Sr₂Sb in P4/nmm; DFT-r2SCAN; formation energy from the elements -1.02 eV/atom
La2Co2O5 in Pnma; r²SCAN+U; formation energy from the elements -2.62 eV/atom
Cu₂LiRbS₃ in P4₂/mmc; DFT-r2SCAN; theoretical density 3.76 g cm⁻³; formation energy with respect to competing phases 68 meV per atom; cohesive energy (E_coh) 3.48 eV/atom; electronic DOS g(EF) 0.61 per eV per atom
MnSrP₂ in Cccm; DFT-r2SCAN; magnetization M 0.00 μB per atom
SnLu₃C in Pm3̄m; DFT-r2SCAN; incompressibility 97 GPa
Mo₂FeRbO₈ in P3̄; r²SCAN+U; calculated minimum direct band gap 2.98 eV
TbAuGe in P63mc; DFT-PBE; theoretical density 11.10 g cm⁻³; formation energy with respect to competing phases -79 meV per atom; electronic DOS g(EF) 0.15 per eV per atom
Bi₂AuSm in P4/nmm; r²SCAN+rVV10; formation energy from the elements -0.64 eV/atom
Sn₂IrMg₂ in Pn3̄m; DFT-PBE; mean atomic volume 24.0 A^3/atom
CaMn2P2 in P-3m1; DFT-r2SCAN; formation energy from the elements -0.99 eV/atom
Tc₂PaTh₂ in R3̄; DFT-r2SCAN; theoretical density 12.42 g cm⁻³; formation energy with respect to competing phases 75 meV per atom; cohesive energy (E_coh) 6.34 eV/atom; electronic DOS g(EF) 1.05 per eV per atom
SnAl₂AgBa in P4/nmm; DFT-r2SCAN; formation energy from the elements -0.34 eV/atom